Simulation summary

| compound | case | method | remark | result |
|---|---|---|---|---|
| amorphous In-Zn mixed oxide with a molar In-to-Zn ratio of 2:1 | In atom (bonded to 5 O and 1 H; to 5 O without the defect; 2.12 Å from the defect) at an O vacancy holding one H (charge +1; as H on metal; the missing O was bonded to 3 In and 1 Zn; nearest metals In at 2.3 Å, In at 2.4 Å, In at 2.4 Å, Zn at 2.7 Å and In at 2.9 Å) | HSE06 on r²SCAN geometries | such values missed their lab check, which had only other elements; a learned potential made the glass; the structure isn't a minimum in HSE06; includes a lasting rearrangement of the glass | quadrupole coupling C_Q of ¹¹⁵In -187 MHz |
| amorphous In-Ga oxide (In:Ga = 1:2) | In atom (bonded to 6 O; 3.31 Å from the defect) at interstitial H (charge -1; as a hydroxyl; nearest metals Ga at 2.3 Å, Ga at 2.5 Å, In at 2.5 Å, Ga at 2.9 Å and In at 3.0 Å) | LAK on r²SCAN geometries | such values missed their lab check, which had only other elements; a learned potential made the glass; metals trap two of the electrons, and in HSE06 such forms are almost never as stable as charge +1; includes a lasting rearrangement of the glass | quadrupole coupling C_Q of ¹¹⁵In -168 MHz |
| amorphous In-Ga mixed oxide with a molar In-to-Ga ratio of 3:1 | In atom (bonded to 5 O; to 6 O without the defect; 3.32 Å from the defect) at interstitial H (charge -1; as a hydroxyl; nearest metals Ga at 2.3 Å, In at 2.6 Å, In at 2.8 Å, Ga at 3.0 Å and In at 3.3 Å) | DFT (r2SCAN) | such values missed their lab check, which had only other elements; a learned potential made the glass; the structure isn't a minimum in HSE06; it may ionize in a larger cell; metals trap two of the electrons, and in HSE06 such forms are almost never as stable as charge +1; includes a lasting rearrangement of the glass | quadrupole coupling C_Q of ¹¹⁵In 297 MHz; field-gradient asymmetry η 0.37 |
| amorphous In2O3 | In atom (bonded to 6 O; 3.35 Å from the defect) at an O vacancy holding two H (charge 0; as two H on metals; the missing O was bonded to 3 In; nearest metals In at 2.2 Å, In at 2.3 Å, In at 2.4 Å, In at 3.2 Å and In at 3.2 Å) | HSE06 on r²SCAN geometries | such values missed their lab check, which had only other elements; a learned potential made the glass | quadrupole coupling C_Q of ¹¹⁵In -150 MHz |
| amorphous In-Zn mixed oxide with a molar In-to-Zn ratio of 5:1 | In atom (bonded to 5 O; 3.74 Å from the defect) at interstitial H (charge -1; as a hydroxyl; nearest metals Zn at 2.5 Å, In at 2.7 Å, In at 2.9 Å, In at 2.9 Å and In at 3.1 Å) | HSE06 on r²SCAN geometries | such values missed their lab check, which had only other elements; a learned potential made the glass; it may ionize in a larger cell; metals trap two of the electrons, and in HSE06 such forms are almost never as stable as charge +1; includes a lasting rearrangement of the glass | quadrupole coupling C_Q of ¹¹⁵In 244 MHz |
| amorphous In-Ga-Zn-O (In:Ga:Zn = 3:2:1) | In atom (bonded to 5 O; 2.92 Å from the defect) at an O vacancy holding two H (charge 0; as two H on metals; the missing O was bonded to 3 In and 1 Ga; nearest metals In at 2.1 Å, Ga at 2.2 Å, In at 2.4 Å, In at 2.4 Å and Ga at 3.7 Å) | LAK on r²SCAN geometries | such values missed their lab check, which had only other elements; a learned potential made the glass; the sign means little, as η is near 1 | quadrupole coupling C_Q of ¹¹⁵In 188 MHz |
| amorphous In-Ga-Zn oxide (In:Ga:Zn = 2:3:1) | In atom (bonded to 5 O; to 6 O without the defect; 2.49 Å from the defect) at an O vacancy (charge 0; the missing O was bonded to 2 In and 1 Ga; nearest metals Ga at 1.5 Å, In at 2.4 Å, In at 2.5 Å, Zn at 2.9 Å and Ga at 2.9 Å) | HSE06 on r²SCAN geometries | such values missed their lab check, which had only other elements; a learned potential made the glass | quadrupole coupling C_Q of ¹¹⁵In 154 MHz |
| amorphous In-Ga mixed oxide with a molar In-to-Ga ratio of 1:1 | In atom (bonded to 6 O at 2.10 to 2.38 Å), melt-quench model no. 5, without defects | DFT (r2SCAN) | such values missed their lab check, which had only other elements; a learned potential made the glass | quadrupole coupling C_Q of ¹¹⁵In 184 MHz; field-gradient asymmetry η 0.40 |
| amorphous In-Ga mixed oxide with a molar In-to-Ga ratio of 2:1 | In atom (bonded to 5 O; to 6 O without the defect; 2.57 Å from the defect) at an O vacancy (charge +2; the missing O was bonded to 3 In and 1 Ga; nearest metals In at 2.4 Å, Ga at 2.5 Å, In at 2.5 Å, In at 2.6 Å and Ga at 3.3 Å) | LAK on r²SCAN geometries | such values missed their lab check, which had only other elements; a learned potential made the glass; includes a lasting rearrangement of the glass; the sign means little, as η is near 1 | quadrupole coupling C_Q of ¹¹⁵In 171 MHz |
| amorphous In-Zn mixed oxide with a molar In-to-Zn ratio of 1:2 | In atom (bonded to 5 O; to 6 O without the defect; 2.42 Å from the defect) at an O vacancy with one H 2.4 Å away (charge -1; as H on metal; the missing O was bonded to 2 In and 2 Zn; the metals nearest to the vacant site are In at 1.8 Å, Zn at 2.2 Å, In at 2.4 Å, Zn at 2.4 Å and Zn at 3.5 Å) | LAK on r²SCAN geometries | such values missed their lab check, which had only other elements; a learned potential made the glass; it may ionize in a larger cell; metals trap two of the electrons, and in HSE06 such forms are almost never as stable as charge +1 | quadrupole coupling C_Q of ¹¹⁵In 221 MHz |
| amorphous In-Ga-Zn-O (In:Ga:Zn = 10:1:1) | In atom (bonded to 5 O and 1 H; to 6 O without the defect; 1.87 Å from the defect) at an O vacancy holding two H (charge 0; as two H on metals; the missing O was bonded to 2 In and 1 Ga; nearest metals In at 1.8 Å, In at 2.1 Å, Ga at 2.9 Å, In at 3.2 Å and In at 3.5 Å) | LAK on r²SCAN geometries | such values missed their lab check, which had only other elements; a learned potential made the glass | quadrupole coupling C_Q of ¹¹⁵In 178 MHz |
| amorphous In-Ga-Zn-O (In:Ga:Zn = 3:1:1) | In atom (bonded to 4 O at 2.01 to 2.08 Å), melt-quench model no. 5, without defects | DFT (r2SCAN) | such values missed their lab check, which had only other elements; a learned potential made the glass | quadrupole coupling C_Q of ¹¹⁵In 255 MHz; field-gradient asymmetry η 0.49 |
| amorphous In-Zn oxide (In:Zn = 1:1) | In atom (bonded to 5 O; 3.79 Å from the defect) at an O vacancy holding one H (charge -1; as H on metal; the missing O was bonded to 1 In and 2 Zn; nearest metals Zn at 1.7 Å, Zn at 1.9 Å, In at 2.1 Å, Zn at 3.3 Å and Zn at 3.5 Å) | LAK on r²SCAN geometries | such values missed their lab check, which had only other elements; a learned potential made the glass; it may ionize in a larger cell; metals trap two of the electrons, and in HSE06 such forms are almost never as stable as charge +1 | quadrupole coupling C_Q of ¹¹⁵In -149 MHz |
| amorphous In-Ga-Zn-O (In:Ga:Zn = 2:1:3) | In atom (bonded to 5 O; 3.19 Å from the defect) at an O vacancy (charge +2; the missing O was bonded to 2 In and 1 Zn; nearest metals Zn at 2.3 Å, In at 2.3 Å, In at 2.8 Å, In at 3.1 Å and In at 3.2 Å) | DFT (r2SCAN) | such values missed their lab check, which had only other elements; a learned potential made the glass | quadrupole coupling C_Q of ¹¹⁵In -248 MHz; field-gradient asymmetry η 0.41 |
| amorphous In-Ga-Zn-O (In:Ga:Zn = 2:1:2) | In atom (bonded to 5 O; 2.96 Å from the defect) at interstitial H (charge +1; as a hydroxyl; nearest metals In at 2.6 Å, In at 2.7 Å, Ga at 2.7 Å, In at 2.8 Å and In at 3.0 Å) | DFT (r2SCAN) | such values missed their lab check, which had only other elements; a learned potential made the glass | quadrupole coupling C_Q of ¹¹⁵In -173 MHz; field-gradient asymmetry η 0.66 |
| amorphous In-Ga oxide (In:Ga = 1:5) | In atom (bonded to 5 O at 2.01 to 2.23 Å), defect-free, quenched sample 5 | HSE06 on r²SCAN geometries | such values missed their lab check, which had only other elements; a learned potential made the glass | quadrupole coupling C_Q of ¹¹⁵In -286 MHz |
| amorphous In-Ga-Zn-O (In:Ga:Zn = 1:2:1) | In atom (bonded to 6 O at 2.08 to 2.49 Å), melt-quench model no. 7, without defects | HSE06 on r²SCAN geometries | such values missed their lab check, which had only other elements; a learned potential made the glass; the sign means little, as η is near 1 | quadrupole coupling C_Q of ¹¹⁵In 326 MHz |
| reduced-density amorphous InGaZnO4 (ρ = 4.75 g cm⁻³) | In atom (bonded to 5 O; 3.41 Å from the defect) at an O vacancy with one H 4.1 Å away (charge +1; as H on metal; the missing O was bonded to 2 Ga and 1 Zn; the metals nearest to the vacant site are Zn at 2.0 Å, Ga at 2.5 Å, Ga at 3.3 Å, In at 3.6 Å and In at 3.7 Å) | DFT (r2SCAN) | such values missed their lab check, which had only other elements; a learned potential made the glass; includes a lasting rearrangement of the glass | quadrupole coupling C_Q of ¹¹⁵In 256 MHz; field-gradient asymmetry η 0.47 |
| amorphous In-Ga-Zn-O (In:Ga:Zn = 1:4:1) | In atom (bonded to 6 O; 3.91 Å from the defect) at an O vacancy holding two H (charge 0; as two H on metals; the missing O was bonded to 2 Ga and 1 Zn; nearest metals Ga at 1.8 Å, Ga at 2.4 Å, Zn at 2.6 Å, Ga at 3.0 Å and Ga at 3.6 Å) | HSE06 on r²SCAN geometries | such values missed their lab check, which had only other elements; a learned potential made the glass; includes a lasting rearrangement of the glass | quadrupole coupling C_Q of ¹¹⁵In 232 MHz |
| amorphous In-Ga-Zn oxide (In:Ga:Zn = 3:1:2) | In atom (bonded to 6 O; 2.81 Å from the defect) at interstitial H (charge -1; as H on metal; nearest metals Zn at 1.7 Å, In at 1.9 Å, In at 2.2 Å, In at 2.8 Å and In at 3.2 Å) | DFT (r2SCAN) | such values missed their lab check, which had only other elements; a learned potential made the glass; usually not the lowest form at this charge | quadrupole coupling C_Q of ¹¹⁵In -143 MHz; field-gradient asymmetry η 0.44 |